Computed values

## C [Fd-3m], Al on C's site next to O on C's site, charge -2, spin 1/2, about C1 symmetry, nucleus: C with 4 C at 1.53 to 1.55 Å, 2.33 Å from the atom with the most spin
HSE06 results
¹³C hyperfine tensor eigenvalue with the smallest absolute value: 20.5 MHz
A(¹³C) principal value (second largest in magnitude): 21.3 MHz
largest-magnitude principal component of the carbon-13 HFC tensor: 26.9 MHz
part of the ¹³C hyperfine constant a_iso due to core-electron spin polarization: -1.21 MHz